{"formula": "cubic Al32PN31", "sg": "P-43m", "xc": "r²SCAN", "B_0 [GPa]": 203}